DFT results

intermetallic W2Al3 [I4/mmm]; PBE; D(E) averaged from about 0.2 eV below to about 0.2 eV above EF 0.505 states/eV per atom
tantalum germanide (TaGe) [P6_3/mmc]; r²SCAN; D(E) averaged from about 0.2 eV below to about 0.2 eV above EF 0.839 states/eV per atom; ⟨vF⟩ 4.052 10⁵ m/s; Drude ħω_p (rms average over x, y and z) 4.740 eV; basal-plane Drude plasma energy ħω_p 4.135 eV; Drude ħω_p (c-axis component) 5.762 eV; mean ρ0 × λ over crystal directions 11.46 10⁻¹⁶ Ω m²
ScAuGe [P63mc]; optB86b-vdW (remark: doubtful); D(E) averaged from about 0.2 eV below to about 0.2 eV above EF 0.175 states/eV per atom
Nb2AlC [P63/mmc], on the lattice of V2AlC; PBE; D(E) averaged from about 0.2 eV below to about 0.2 eV above EF 0.293 states/eV per atom
Pd2AuSbSn [P3m1]; BLYP; D(E) averaged from about 0.2 eV below to about 0.2 eV above EF 0.451 states/eV per atom
intermetallic Ti2RuCu [P4/mmm]; TPSS; D(E) averaged from about 0.2 eV below to about 0.2 eV above EF 0.953 states/eV per atom; ⟨vF⟩ 2.685 10⁵ m/s
HfNb2N3 [I4/mmm], on the lattice of HfZr2N3; PW91; D(E) averaged from about 0.2 eV below to about 0.2 eV above EF 0.408 states/eV per atom
intermetallic TiTaRhAl [P4mm]; r²SCAN; D(E) averaged from about 0.2 eV below to about 0.2 eV above EF 0.624 states/eV per atom; ⟨vF⟩ 3.041 10⁵ m/s; GH 85.83 GPa; E_Hill 220.1 GPa; elastic modulus C11 342.1 GPa; elastic modulus C12 78.37 GPa
calcium nickel silicide (CaNi2Si2) [I4/mmm]; r²SCAN; D(E) averaged from about 0.2 eV below to about 0.2 eV above EF 0.556 states/eV per atom; Drude ħω_p (rms average over x, y and z) 5.508 eV; basal-plane Drude plasma energy ħω_p 5.532 eV; Drude ħω_p (c-axis component) 5.460 eV; mean ρ0 × λ over crystal directions 9.471 10⁻¹⁶ Ω m²; ρλ perpendicular to the c-axis 8.760 10⁻¹⁶ Ω m²
tantalum niobium molybdenum phosphide (TaNbMoP3) [P-6]; PBE; D(E) averaged from about 0.2 eV below to about 0.2 eV above EF 0.423 states/eV per atom
intermetallic Pt2La [Fd-3m], same cell size and shape as Mg2La; PBE (remark: doubtful); D(E) averaged from about 0.2 eV below to about 0.2 eV above EF 0.510 states/eV per atom
C15 ZrV2 [Fd-3m], on the lattice of ZrMo2; r²SCAN; D(E) averaged from about 0.2 eV below to about 0.2 eV above EF 2.724 states/eV per atom